When the exchange reaction SnH$_{2}$Cl$_{2}$(g) + SiH$_{4}$(g) → SnH$_{3}$Cl(g) + SiH$_{3}$Cl(g) is calculated with ωB97X-D3(BJ), the length of the new tin–hydrogen bond in the first reaction product is 1.70 Å, the Sn–H Mayer bond order in the first product (new bond) is 0.94, the charge on Sn in the first product from Hirshfeld population analysis is 0.45 e, the new Si–Cl bond length in the second product is 2.05 Å, the MBO of the newly formed Si–Cl bond in product 2 is 1.13 and the partial atomic charge of silicon in the second product (Hirshfeld method) is 0.34 e.
When the exchange reaction SnHCl$_{3}$(g) + SiH$_{4}$(g) → SnH$_{2}$Cl$_{2}$(g) + SiH$_{3}$Cl(g) is calculated with ωB97X-D3(BJ), the length of the new tin–hydrogen bond in the first reaction product is 1.69 Å, the Sn–H Mayer bond order in the first product (new bond) is 0.93, the charge on Sn in the first product from Hirshfeld population analysis is 0.52 e, the new Si–Cl bond length in the second product is 2.05 Å, the MBO of the newly formed Si–Cl bond in product 2 is 1.13 and the partial atomic charge of silicon in the second product (Hirshfeld method) is 0.34 e.